Formula  Case  Method  Remark  Result
single-layer CuGaP2Se6 with the CuInP2S6 structure  dipole-up state, relaxation started from a polar geometry  PBEsol with spin-orbit coupling  not checked against measurements; another form is lower than the polar one  valence band maximum relative to the vacuum above (at Γ) -5.278 eV; conduction band minimum relative to the vacuum above (at Γ) -4.410 eV
a bilayer of GaSe-type GaInS2 (S-Ga-In-S from the bottom) in AbbA BaaB stacking  sites lettered from the bottom, anions in capitals  DFT-LDA  not checked against measurements  valence band maximum relative to the vacuum above -6.543 eV; conduction band minimum relative to the vacuum above -5.061 eV
bilayer of GaSe-type Ga2SSe (Se-Ga-Ga-S from the bottom) on GaS in AbbA CaaC stacking  sites labeled bottom to top, uppercase for anions and lowercase for cations, strained to the same lattice parameter  rev-vdW-DF2  not checked against measurements  valence band maximum relative to the vacuum above -6.177 eV; conduction band minimum relative to the vacuum above -4.440 eV
a bilayer of GaSe-type In2SSe (S-In-In-Se from the bottom) on GaSe-type In2SSe (Se-In-In-S from the bottom) in AbbA BccB stacking  sites lettered from the bottom, anions in capitals  rev-vdW-DF2 with spin-orbit coupling  not checked against measurements  valence band maximum relative to the vacuum above (at 0.15 of the way from Γ to K) -5.922 eV; share of the valence band maximum on layer 1 from the bottom 54 %; share of the valence band maximum on layer 2 from the bottom 46 %; conduction band minimum relative to the vacuum above (at Γ) -4.808 eV; share of the conduction band minimum on layer 1 from the bottom 45 %; share of the conduction band minimum on layer 2 from the bottom 55 %
a bilayer of GaSe-type GaInS2 (S-Ga-In-S from the bottom) on SnSe2 in AbC BaaB stacking  sites lettered from the bottom, anions in capitals, strained to a common lattice  HSE06 on r2SCAN+rVV10 geometries  not checked against measurements  valence band maximum relative to the vacuum above (at 0.22 of the way from Γ to M) -6.771 eV; share of the valence band maximum on layer 1 from the bottom 100 %; share of the valence band maximum on layer 2 from the bottom 0.00 %; conduction band minimum relative to the vacuum above (at M) -5.390 eV; share of the conduction band minimum on layer 1 from the bottom 99 %; share of the conduction band minimum on layer 2 from the bottom 1 %
6-layer stack of BN in Ab Ca Ab Ca Ab Bc stacking  anion positions in capital letters, lowest atomic plane first  rev-vdW-DF2  not checked against measurements  valence band maximum relative to the vacuum above -5.805 eV; conduction band minimum relative to the vacuum above -1.580 eV
HfSSe/HfSe2 heterobilayer (top/bottom) in AbC/AcB stacking, upper layer S-Hf-Se bottom to top  sites labeled bottom to top, uppercase for anions and lowercase for cations, strained to the same lattice parameter  rev-vdW-DF2  not checked against measurements  valence band maximum relative to the vacuum above -5.561 eV; conduction band minimum relative to the vacuum above -5.213 eV
bilayer MoSi2N4 in the parallel AbBcBbA BcCaCcB configuration  1 GPa out-of-plane compression, bottom-to-top site notation, anions capitalized  rev-vdW-DF2  not checked against measurements  valence band maximum relative to the vacuum above -5.374 eV; conduction band minimum relative to the vacuum above -3.822 eV
an antiparallel bilayer of CdI2-type ZnBr2 on SnS2 in AbC BaC stacking  sites lettered from the bottom, anions in capitals, strained to a common lattice  rev-vdW-DF2  not checked against measurements  valence band maximum relative to the vacuum above -6.878 eV; conduction band minimum relative to the vacuum above -5.395 eV
single NbOI2-type layer of NbOClI placed with Cl at the top and I at the bottom  relaxed from a polar start  DFT-LDA  not checked against measurements; it has no polar well  valence band maximum relative to the vacuum above -6.208 eV; conduction band minimum relative to the vacuum above -5.643 eV
PtSSe (Se-Pt-S from the bottom) on SnS2 bilayer in AbC AbC stacking  sites labeled bottom to top, uppercase for anions and lowercase for cations, strained to the same lattice parameter  r2SCAN+rVV10  not checked against measurements  valence band maximum relative to the vacuum above (at 0.41 of the way from Γ to K) -6.653 eV; share of the valence band maximum on layer 1 from the bottom 2 %; share of the valence band maximum on layer 2 from the bottom 98 %; conduction band minimum relative to the vacuum above (at M) -5.941 eV; share of the conduction band minimum on layer 1 from the bottom 96 %; share of the conduction band minimum on layer 2 from the bottom 4 %
vertically stacked bilayer of ZrSSe over HfSe2 (ZrSSe ordered Se-Zr-S from below) in AbC BcA stacking  sites labeled bottom to top, uppercase for anions and lowercase for cations, strained to the same lattice parameter  HSE06 on r2SCAN+rVV10 geometries  not checked against measurements  valence band maximum relative to the vacuum above (at Γ) -6.018 eV; share of the valence band maximum on layer 1 from the bottom 99 %; share of the valence band maximum on layer 2 from the bottom 1 %; conduction band minimum relative to the vacuum above (at M) -4.979 eV; share of the conduction band minimum on layer 1 from the bottom 16 %; share of the conduction band minimum on layer 2 from the bottom 84 %
antiparallel bilayer of WGe2N4 in AbBcBbA CbBaBbC stacking  anion positions in capital letters, lowest atomic plane first  optB86b-vdW  not checked against measurements  valence band maximum relative to the vacuum above -5.429 eV; conduction band minimum relative to the vacuum above -4.188 eV
vdW bilayer of GaSe with zero twist angle and AbbA BccB stacking  2 GPa out-of-plane compression, bottom-to-top site notation, anions capitalized  HSE06 on r2SCAN+rVV10 geometries  not checked against measurements  valence band maximum relative to the vacuum above (at 0.14 of the way from Γ to K) -5.829 eV; share of the valence band maximum on layer 1 from the bottom 49 %; share of the valence band maximum on layer 2 from the bottom 51 %; conduction band minimum relative to the vacuum above (at Γ) -3.526 eV; share of the conduction band minimum on layer 1 from the bottom 50 %; share of the conduction band minimum on layer 2 from the bottom 50 %
AbbA BcA-stacked SnSSe/GaSe heterobilayer with SnSSe on top (S-Sn-Se from the bottom)  sites labeled bottom to top, uppercase for anions and lowercase for cations, strained to the same lattice parameter  r2SCAN+rVV10  not checked against measurements  valence band maximum relative to the vacuum above (at 0.21 of the way from Γ to K) -5.781 eV; share of the valence band maximum on layer 1 from the bottom 91 %; share of the valence band maximum on layer 2 from the bottom 9 %; conduction band minimum relative to the vacuum above (at M) -5.083 eV; share of the conduction band minimum on layer 1 from the bottom 3 %; share of the conduction band minimum on layer 2 from the bottom 97 %
a parallel bilayer of H-WTe2 on ZrS2 in AbC AbA stacking  sites lettered from the bottom, anions in capitals, strained to a common lattice  HSE06 on r2SCAN+rVV10 geometries  not checked against measurements; rough, as the gap is nearly or fully closed  valence band maximum relative to the vacuum above (at K) -5.062 eV; share of the valence band maximum on layer 1 from the bottom 0.00 %; share of the valence band maximum on layer 2 from the bottom 100 %; conduction band minimum relative to the vacuum above (at M) -5.030 eV; share of the conduction band minimum on layer 1 from the bottom 98 %; share of the conduction band minimum on layer 2 from the bottom 2 %